{"compound": "gas-phase dissociative electron attachment e⁻ + CuH(hfac) → Cu(hfac) + H⁻", "system": "hfac: hexafluoroacetylacetonato", "method": "r2SCAN-D4//ωB97X-D3(BJ)", "remark": "not checked against measurements", "thermodynamic energy threshold E_thr at 0 K [eV]": 1.43}
{"compound": "gas-phase dissociative electron attachment e⁻ + InMe3(py) → InMe2(py) + CH3⁻", "system": "py: pyridine", "method": "B2GP-PLYP-D3(BJ)//ωB97X-D3(BJ)", "remark": "not checked against measurements", "thermodynamic energy threshold E_thr at 0 K [eV]": 2.82}
{"compound": "α-cristobalite SiO2(101) with a single-silanol density of 4.9 nm⁻²", "system": "band of the O-H stretch of OH bonded to Hf (the 3rd highest in wavenumber of 3 such; one mode per cell) at the reacting site before the step Hf-O-H* + SiCl4 → Hf-O-SiCl3* + HCl (earlier: HfCl4 binds at O-H and loses Cl as HCl, then H2O replaces the grafted group's Cl with OH, releasing HCl (three times)), 1.6 nm² supercell", "method": "r2SCAN+rVV10", "remark": "not checked against measurements", "absolute IR intensity A per cell (E-field perpendicular to the surface) [km/mol]": 19}
{"compound": "decomposition of adsorbed CHCHCCHCHC to adsorbed CHCCHCHC and adsorbed CH on the Ni(111) surface", "method": "r2SCAN+rVV10//rev-vdW-DF2", "remark": "not checked against measurements", "surface reaction energy ΔE, each adsorbate in its own cell [eV]": 0.00}
{"compound": "Al3Sc intermetallic", "system": "{100}-microfaceted close-packed step (A step) on the (111) surface, L12 structure, unreconstructed, one layer high, from the vicinal (223) surface with terraces 11.6 Å wide, lowest-energy edge termination in PBEsol at midway chemical potentials, whose least coordinated atom is Sc with 7 neighbours, with 0.33 more Sc atoms per period than the crystal and its terraces would have, for the Al atom with 10 neighbours within 3.46 Å", "method": "PBEsol", "z − z_bulk (z along the outward normal of the vicinal surface) [Å]": 0.11, "mean signed deviation of bond lengths from their bulk values [%]": 0.7}
{"compound": "bare Mo(110)", "system": "reaction Et2S → C2H5S* + C2H5* (Et2S = diethyl sulfide), 1.12 nm² cell, gas at 10 Pa", "method": "transition-state theory on rev-vdW-DF2//r2SCAN+rVV10", "remark": "this method missed its lab check on sticking probabilities; with estimated vibrations", "log10 of the forward rate constant from the adsorbed state (s⁻¹) at 250 °C": 6.5}
{"compound": "diamond cubic Si", "space_group": "Fd-3m", "system": "In on Si's site next to Zn on Si's site, charge 0, spin 1/2, about Cs symmetry, nucleus: Si with 4 Si at 2.35 to 2.36 Å, 3.79 Å from the atom with the most spin, mean of 2 alike", "method": "r2SCAN on HSE06 geometries", "remark": "the cell is far too small for this state; the isotropic part lacks core polarization", "²⁹Si isotropic hf coupling (Axx + Ayy + Azz)/3 [MHz]": -6.31, "²⁹Si anisotropic HFCC A_aniso (A∥ = A_iso + 2A_aniso) [MHz]": -2.85}
{"compound": "diamond (C)", "system": "Os(C) defect, total spin moment of 0 μB in the 0 charge state and 1 μB in the -1 charge state", "method": "DD-r2SCAN", "remark": "such values missed their lab check", "photon energy of vertical emission on electron capture at charge 0, if radiative [eV]": 0.09, "Franck-Condon photoionization energy for electron release from charge -1 [eV]": 0.68, "Eem for hole capture at q = -1 (vertical, if radiative) [eV]": 4.91, "vertical optical ionization energy, hole to the valence band, initial charge state 0 [eV]": 5.49}
{"compound": "amorphous InGaZnO4", "system": "O atom (neighbours Ga at 1.85 Å (which has 4 O), In at 2.09 Å (5 O), In at 2.23 Å (5 O); 2.83 Å from the defect) at an O vacancy (charge +2; the missing O was bonded to 3 In and 1 Ga; nearest metals In at 2.2 Å, Ga at 2.2 Å, In at 2.4 Å, In at 2.9 Å and Zn at 3.5 Å)", "method": "r2SCAN with a full core hole", "remark": "such values missed their lab check; a learned potential made the glass", "defect-induced shift of the same atom's O K-edge onset [eV]": -0.10, "defect-induced shift of the same atom's O K-edge absorption centroid [eV]": 0.19}
{"compound": "otherwise H-terminated Ge(001)-(2×1)", "system": "reaction SiH4(g) → SiH3* + H* (dissociative adsorption) at the two atoms of one dimer (bare Ge and bare Ge), surface cell area 2.56 nm²", "method": "HSE06-D3(BJ)//r2SCAN+rVV10 with a ωB97M-V cluster correction", "remark": "not checked against measurements", "adsorption energy of the reactant before it reacts (negative values mean binding) [eV]": -0.43, "energy of reaction, from isolated reactants to product [eV]": -1.77}
{"compound": "clean h-La2O3(0001) surface", "system": "surface O atom (bonded to La, and to Mo of the adsorbate; 1.8 Å above the adsorbate-free surface's top heavy atom) beside the adsorbed product of the step MoO2Cl2 → MoO2Cl* + Cl*, θ = 0.83 nm⁻²", "method": "r2SCAN ΔSCF on r2SCAN+rVV10 geometries", "remark": "its lab check passed, but had no case like this; the product may have lower forms; a little less sure, as it converged slowly", "O 1s core-level binding energy (CLBE, from the surface's pre-adsorption vacuum level, aligned to one measured peak) [eV]": 534.35}
{"compound": "gaseous Cu(CO)3", "system": "name: tricarbonylcopper", "method": "ωB97X-D3(BJ)", "central atom–ligand distance d(Cu–C) [Å]": 1.863, "C–Cu–C angle [°]": 120}
{"compound": "oxidation by aqueous H2O2 of the Si–Si bond in silicon modeled as a SiH2(OH)–Si(OH)3 cluster", "system": "3 additional explicit water molecules, 1 M etchant, stepwise oxidation", "method": "ωB97M-V/C-PCM//B3LYP-D4", "remark": "this method missed its lab check; in ωB97M-V/SMD it lies below a neighboring minimum, so is no barrier from that side", "ΔG(separated reactants → TS1) for Si-O formation with 2 H transfers at 25 °C [kJ mol⁻¹]": 80.6}
{"compound": "gaseous CH3CF3", "system": "name: 1,1,1-trifluoroethane", "method": "ωB97M-V//ωB97X-D3(BJ)", "energy of the optimised cation relative to the vertically ionised molecule [eV]": -1.33}
{"compound": "molybdenum substituted for one silicon atom 2.6 Å beneath the silicon-terminated (011) surface of RhSi with the MnP-type structure", "system": "lattice constants ordered b < a < c", "method": "r2SCAN+rVV10 on rescaled rev-vdW-DF2 geometries", "remark": "the same calculation in rev-vdW-DF2 missed its lab check on pure metals; reference state: a whole plane shifted sideways, so it may depend on the slab's size", "E_seg (vs. equivalent site 4.2 Å deep, negative when this site is preferred) [eV]": -0.57}
{"compound": "gas-phase dissociation SiMe2(SiMe3)⁺ → SiMe2⁺ + SiMe3", "method": "ωB97M-V//ωB97X-D3(BJ)", "remark": "not checked against measurements", "E_diss at 0 K [eV]": 4.07}
{"compound": "aqueous conversion of [In(HP2O7)(OH)(H2O)3]⁻ (octahedral, singlet, ligand bound by 2 phosphoryl O, protonated at phosphoryl O) to [In(H2P2O7)(OH)2(H2O)2]⁻ (octahedral, singlet, ligand bound by 2 phosphoryl O, protonated at phosphoryl O ×2)", "system": "balanced by liquid water; ligand, in any protonation state: pyrophosphate", "method": "r2SCAN-D4/SMD//B3LYP-D4 with no outer waters", "remark": "not checked against measurements", "ΔG° at 25 °C [kJ mol⁻¹]": -3.2}
{"compound": "Cu monomer at a close-packed step on Al(100)", "method": "transition-state theory on RPBE with r2SCAN+rVV10's prefactor", "remark": "the same calculation in r2SCAN+rVV10 missed its lab check on barriers", "adatom jump rate per path on the terrace at 25 °C [s⁻¹]": 0.053, "adatom jump rate per path on the terrace at 100 °C [s⁻¹]": 34, "adatom jump rate per path on the terrace at 250 °C [s⁻¹]": 53000, "adatom jump rate per path on the terrace at 400 °C [s⁻¹]": 3.1e+06}
{"compound": "amorphous In-Ga mixed oxide with a molar In-to-Ga ratio of 3:1", "system": "In atom (bonded to 6 O at 2.05 to 2.34 Å), quenched, defect-free, sample ID 2", "method": "HSE06 on r2SCAN geometries", "remark": "such values missed their lab check, which had only other elements; a learned potential made the glass", "¹¹⁵In quadrupolar coupling constant C_Q [MHz]": 148}
{"compound": "a 3-atom Ni cluster on hydroxylated α-Al2O3(0001), with 15.3 bridging OH per nm²", "system": "lowest form found, unreacted with the surface", "method": "rev-vdW-DF2", "remark": "the same calculation in r2SCAN+rVV10 missed its lab check; may include a change of the surface itself", "single-atom removal energy, referenced to an isolated adatom on the surface [eV]": 1.68}
{"compound": "Ru", "space_group": "P63/mmc", "system": "Al_Ru + C_i defect complex, supercell of 96 sites, pair distance 3.33 Å, 3 shared host neighbours, C with 6 neighbouring Ru", "method": "r2SCAN", "remark": "not checked against measurements; the interaction reaches far, so further shells and periodic images may matter", "Eb (positive if bound) [eV]": 0.176}
{"compound": "polar orthorhombic (Pca21) HfO2 with Ti on 18.8% of the cation sites", "system": "stress-free, one quasi-random Hf26Ti6O64 cell", "method": "HSE06", "remark": "not checked against measurements", "theoretical VBM–CBM gap (counting any defect levels) [eV]": 4.64}
{"compound": "clean RuAl(110) slab", "system": "surface Ru atom (bonded to 6 Al and 4 Ru, and to Si of the adsorbate; 0.1 Å above the adsorbate-free surface's top heavy atom; one of 2 alike) beside intact adsorbed SiCl2, θ = 1.00 nm⁻²", "method": "PBEsol ΔSCF on r2SCAN+rVV10 geometries", "remark": "its lab check passed, but had no case like this; its calibration, in a metal, may not carry over; at best metastable, as a reacted form is lower", "ruthenium 3d5/2 electron binding energy below the Fermi level after calibration against a single experimental peak [eV]": 278.77}
{"compound": "substrate-free film of 7 cation layers cut parallel to (0001) from a wurtzite-type AlN crystal (P63mc)", "system": "pristine surface", "method": "r2SCAN+rVV10", "remark": "not checked against measurements; unsure, as the film's gap is nearly or fully closed in r2SCAN+rVV10; includes the effect of the field from its faces' net charge; it may have no barrier to the lower form; only metastable", "slab energy in excess of the bulk crystal divided by the total area of both surfaces [J/m^2]": 4.052, "excess energy over wurtzite bulk (P63mc) [meV per cation]": 602.1, "energy relative to the most stable structure found for this film [meV per cation]": 48}